Task: estimate the HSE result for SrAlInSnO₆ [R3, #146] (remark: doubtful: it includes the strain energy of another functional's geometry).
Answer: excess enthalpy over a mechanical mixture of R3̄ SrIn₂SnO₆ and R3̄ SrAl₂SnO₆ 25.28 meV/atom